Computed values

| Formula | Symmetry | Method | Total magnetic moment per atom [μ_B/atom] |
|---|---|---|---|
| V2Co2Ni5 | P-1 | r²SCAN | 0.00 |
| barium europium plutonium oxide (Ba2EuPuO6) | P21/c | r²SCAN+U | 0.00 |
| rubidium beryllium titanium selenide (RbBeTiSe3) | P21/m | r²SCAN+rVV10 | 0.17 |
| C6H10CuLi2O11 | P-1 | r²SCAN+rVV10 | 0.03 |
| hafnium titanium selenide (HfTi4Se8) | R-3m | r²SCAN | 0.08 |
| Ti3Co4Sn intermetallic | P4/mmm | r²SCAN | 0.50 |
| Y3Fe2Ni4 intermetallic | C2/m | r²SCAN | 0.00 |
| potassium cobalt chromium selenide (KCoCrSe3) | P21/m | r²SCAN | 0.00 |